DFT results

Compound; Functional; Remark; Rate per path of hopping in the second easiest direction (25 °C) [s⁻¹]; Rate per path of hopping in the second easiest direction (100 °C) [s⁻¹]; Rate per path of hopping in the second easiest direction (250 °C) [s⁻¹]; Rate per path of hopping in the second easiest direction (400 °C) [s⁻¹]
a single V adatom on Ru(10-10); transition-state theory on RPBE with PBEsol's prefactor; "the same calculation in r2SCAN+rVV10 missed its lab check on barriers; the slab's magnetism may be an artefact"; 0.15; 63; 62000; 2.9e+06
Bi adatom on Cu(110); transition-state theory on PBEsol with r²SCAN+rVV10's prefactor; the same calculation in r2SCAN+rVV10 missed its lab check on barriers; 4.8e-12; 2.6e-07; 0.062; 59